First-principles data

Crystal, Space group, Case, Theory, Remark, Result
orthorhombic Hf3Co2Si3 (hafnium cobalt silicide), Cmcm, -, hybrid DFT (HSE06), -, density of states within about 0.4 eV of the Fermi level 0.454 states/eV per atom
monoclinic NbMoAl6 intermetallic, C2/m, "zirconium at the niobium position, sublattice concentration 1/4", DFT (r2SCAN), -, density of states within about 0.4 eV of the Fermi level 0.196 states/eV per atom; spin polarisation near the Fermi level 30.04 %; net spin moment of the cell 2.201 μB; largest spin moment on one atom 0.496 μB
cubic TaMoNiAl intermetallic, F-43m, "rhenium at the molybdenum position, dopant: Re, 12.5%", AM05, "doubtful: the average over energy may be far from the value at the Fermi level itself, and can even change the other way", density of states within about 0.4 eV of the Fermi level 0.651 states/eV per atom
trigonal HfCo2NiSi5 (hafnium cobalt nickel silicide), P3m1, -, optB86b-vdW, -, density of states within about 0.4 eV of the Fermi level 0.385 states/eV per atom
hexagonal Ba4SrInGa5 intermetallic, P-6m2, -, DFT (r2SCAN), -, density of states within about 0.4 eV of the Fermi level 0.558 states/eV per atom
hexagonal NbAu2 intermetallic, P6/mmm, "nickel at the niobium position, sublattice concentration 1/9", DFT-PBEsol, -, density of states within about 0.4 eV of the Fermi level 0.484 states/eV per atom
hexagonal Nb3V2N5 (niobium vanadium nitride), P-6m2, "phosphorus at the nitrogen position (next to 3 Nb and 3 V), sublattice concentration 1/20", HSE12s, -, density of states within about 0.4 eV of the Fermi level 0.085 states/eV per atom
monoclinic Y4RuIr intermetallic, C2/c, "neutral ruthenium vacancy, simulation box of 24 atoms", DFT (r2SCAN), -, density of states within about 0.4 eV of the Fermi level 0.856 states/eV per atom
orthorhombic V2AuS4 (vanadium gold sulfide), Imm2, "neutral gold antisite on the sulfur site (3-fold site), simulation box of 35 atoms", hybrid DFT (HSE06), -, density of states within about 0.4 eV of the Fermi level 0.381 states/eV per atom
tetragonal Ti3O4 (titanium oxide), I4/mmm, -, hybrid DFT (HSE06), "doubtful: the cells may differ in a second way, such as a distortion that only some of them made, so their differences needn't come from the stated change", density of states within about 0.4 eV of the Fermi level 0.235 states/eV per atom
cubic YPo, Fm-3m, "bismuth at the polonium position, dopant: Bi, 12.5%", DFT-PBEsol, -, density of states within about 0.4 eV of the Fermi level 0.618 states/eV per atom
triclinic Pt8PdCu2 intermetallic, P-1, "neutral copper vacancy, simulation box of 33 atoms", DFT-PBEsol, -, density of states within about 0.4 eV of the Fermi level 1.203 states/eV per atom
tetragonal Ca2Cu4ZnSi3 (calcium copper zinc silicide), P-4m2, "neutral zinc antisite on the copper site (site 2 of 3), simulation box of 30 atoms", DFT (r2SCAN), -, density of states within about 0.4 eV of the Fermi level 0.363 states/eV per atom
trigonal Pd7Cu2 intermetallic, P-31m, -, DFT (r2SCAN), -, density of states within about 0.4 eV of the Fermi level 1.268 states/eV per atom
Sc2Zn3Si, Fmmm, "neutral Zn vacancy (site 2 of 2), 36-atom cell", hybrid DFT (HSE06), -, density of states within about 0.4 eV of the Fermi level 0.417 states/eV per atom
tetragonal ZrVAg intermetallic, P4/nmm, -, r2SCAN+SOC, -, density of states within about 0.4 eV of the Fermi level 0.866 states/eV per atom
Hf2MoPt, P4/mmm, -, optB88-vdW, -, density of states within about 0.4 eV of the Fermi level 0.644 states/eV per atom
Pt6Ga8Si, R-3, -, hybrid DFT (HSE06), -, density of states within about 0.4 eV of the Fermi level 0.183 states/eV per atom
monoclinic Y6Ge2BiTe3, C2/m, -, r2SCAN+SOC, -, density of states within about 0.4 eV of the Fermi level 0.235 states/eV per atom
tetragonal Ir4Pt2Al3Co3 intermetallic, I4/mmm, -, DFT (r2SCAN), doubtful: it relaxed to a cell whose proportions differ from the given one's by over 8%, density of states within about 0.4 eV of the Fermi level 0.689 states/eV per atom; spin polarisation near the Fermi level -32.93 %; shear modulus (Hill average) 69.61 GPa; Young's modulus (Hill average) 190.0 GPa; highest zone-centre vibration of the computed cell 337.9 cm⁻¹; largest spin moment on one atom 2.147 μB
rock-salt HfC, Fm-3m, "F substituting for C, 6.25% F", GAM, -, density of states within about 0.4 eV of the Fermi level 0.203 states/eV per atom
triclinic Ta3Nb2TiC6 (tantalum niobium titanium carbide), P1, "neutral carbon vacancy (site 1 of 6), simulation box of 24 atoms", hybrid DFT (HSE06), -, density of states within about 0.4 eV of the Fermi level 0.262 states/eV per atom
NbRu2RhAl2, P4mm, "Ni substituting for Ru (8-fold site), 1 in 8", hybrid DFT (HSE06), -, density of states within about 0.4 eV of the Fermi level 0.319 states/eV per atom
monoclinic TiMo6Co intermetallic, C2/m, "neutral titanium antisite on the molybdenum site (next to 3 Co, 10 Mo and 1 Ti), simulation box of 24 atoms", DFT-PBEsol, -, density of states within about 0.4 eV of the Fermi level 0.893 states/eV per atom; spin polarisation near the Fermi level 0.01 %; net spin moment of the cell 4.668 μB; largest spin moment on one atom 1.294 μB